Simulation summary

## NiGe4As2(011) slab in Pnma, no spin
DFT (r2SCAN) results
surface energy: 0.56 J/m²